According to PBEsol, triclinic ordered KGaI0.5Br2.5 (space group P1) has a bulk modulus of 13 GPa.
At the r2SCAN level, monoclinic Ni4PdCo3 (space group Cm) shows a magnetic moment of 1.11 μB per atom.
According to MS-PBEl, tetragonal NbTlK2O4 (space group I-42m) has a volume of 21.4 Å³ per atom.
According to PET-MAD-S 1.6 (machine-learned potential), rhombohedral Mg2Hf2C (space group R-3m) has a lowest optical phonon at the zone centre (negative if imaginary) of -43.01 cm⁻¹.
At the AM05 level, tetragonal SnPt6Co (space group P4/mmm) (biaxially strained by +2% in the (001) plane) shows a magnetic moment of 0.44 μB per atom.
At the r2SCAN level, tetragonal Al2CuRh (space group P4/mmm) (remark: without LO-TO splitting) shows a highest zone-center phonon of 375 cm⁻¹.
According to r2SCAN, trigonal Zn5MgS4Se2 (space group P3m1) (under 3 GPa) has an electron effective mass of 0.19 electron masses.
At the r2SCAN level, Sc6SnGeS4 (space group C2/m) (-1% uniaxial strain along [010]) shows a calculated band gap of 0.00 eV.
At the HSE06 level, tetragonal Fe2WCSn (space group P4/mmm) (biaxially strained by +2% in the (001) plane) shows a calculated band gap of 0.00 eV.
Experiment gives Y2O3 (cubic, Ia-3) a static permittivity of 15. At the r2SCAN level, orthorhombic Y2O3 (yttrium(III) oxide) (space group Pbca) shows a static dielectric constant of 16.7.
According to MACE-MPA-0 (machine-learned potential), trigonal Hg3SSe2 (space group P3m1) (+2% axial strain along [0001] at fixed cross-section) has an energy relative to the unstrained cell of 2.595 meV/atom and a uniaxial stress, positive in tension of 1.391 GPa.
According to r2SCAN, Mg4Zn3CdSe8 (space group C2) (+1.5% uniaxial strain along [001]) has an electron effective mass of 0.18 electron masses.
According to LDA, orthorhombic FeLi4P2 (space group Immm) has a calculated band gap of 0.00 eV.
According to LDA, ScMnPt2 (space group P4/mmm) (remark: doubtful) has a magnetocrystalline anisotropy (positive for an easy axis) of 0.446 meV/atom and a magnetocrystalline anisotropy per volume (positive for an easy axis) of 4.795 MJ/m³.
At the PBEsol level, alpha-PbO2-type SnO2 (space group Pbcn) shows a median energy of the optical transitions of 8.173 eV.
At the HSE06 level, trigonal TiTa2Ge3C6 (space group P3m1) (remark: doubtful: it includes the strain energy of another functional's geometry) shows a formation energy of 0.22 eV per atom.
At the PBEsol level, indium β-alumina (Al11InO17) (remark: without LO-TO splitting) shows a highest zone-center phonon of 1029 cm⁻¹.
According to HSE06, triclinic CuS2O7 (space group P-1) (under 3 GPa) has a largest spin moment on one atom of 0.818 μB.
According to PBEsol, FeCo2Al (space group P4/mmm) (on the lattice of FeCo2Sn) has an orbital moment of the most magnetic element of 0.065 μB.
At the LDA level, a nanosheet of CrCoS2Br2 (uniaxial ε = +2% along the shortest lattice translation) shows an ionization energy of 5.75 eV.
At the vdW-DF level, Cu3Au-type Cu3Pt (remark: doubtful) shows a mean Fermi velocity of 5.840 10⁵ m/s.
According to HSE06, tetragonal Re3Ta5 (space group P4/mmm) has a lowest optical phonon at the zone centre (negative if imaginary) of 72.56 cm⁻¹.
According to HSE03, rhombohedral W2ZnLa2Sr2O12 (space group R-3) (keeping the Ba2La2ZnW2O12 lattice) has a calculated smallest direct gap of 4.449 eV.
At the HSE06 level, monoclinic Bi3SbTe3 (space group P2_1/m) shows a density of 7.208 g/cm³, a mean distance to the nearest neighbour of 2.956 Å, a lattice constant a of 9.221 Å, a lattice constant b of 4.420 Å, a lattice constant c of 12.84 Å and a β of the conventional cell of 95.03 °.